First-principles data

[r²SCAN] YAl3N4 (space group Cm), Mn on the Y site, an ordered alloy: local magnetic moment on the Mn atom in charge state 0, within its PAW sphere = 3.58 Bohr magnetons, local magnetic moment on the Mn atom in charge state -1, within its PAW sphere = 4.20 Bohr magnetons
[r²SCAN] zinc blende Ge₀.₅Si₀.₅, Mn substitutional on Ge (Mn_Ge): local magnetic moment on the Mn atom in charge state -1, within its PAW sphere = 3.60 Bohr magnetons, local magnetic moment on the Mn atom in charge state -2, within its PAW sphere = 3.79 Bohr magnetons
[r²SCAN] monoclinic ZrO2 (space group P21/c), interstitial Mn (remark: a lower state may be missing): local magnetic moment on the Mn atom in charge state +3, within its PAW sphere = 3.52 Bohr magnetons, local magnetic moment on the Mn atom in charge state +2, within its PAW sphere = 2.83 Bohr magnetons, local magnetic moment on the Mn atom in charge state -1, within its PAW sphere = 2.58 Bohr magnetons, local magnetic moment on the Mn atom in charge state -2, within its PAW sphere = 1.82 Bohr magnetons
[r²SCAN+rVV10] 2H-Se₂W, interstitial Mn (Mnᵢ) (remark: a lower state may be missing): local magnetic moment on the Mn atom in charge state 0, within its PAW sphere = 3.26 Bohr magnetons, local magnetic moment on the Mn atom in charge state -1, within its PAW sphere = 3.01 Bohr magnetons